First-principles data

compound & system & functional & remark & result \\
\hline
gaseous aminotrimethylsilane (SiMe3(NH2)) & C atom (bonded to 3 H and Si; one of 3 alike), free gas-phase molecule & r²SCAN+rVV10 & - & C–H bond length 1.09 Å; C–Si bond length 1.87 Å \\
dissociation of adsorbed CuF into adsorbed Cu and F on Cu(111) & - & optB88-vdW//rev-vdW-DF2 & this method puts whole depositions too far uphill & surface reaction energy ΔE, each adsorbate in its own cell 0.03 eV \\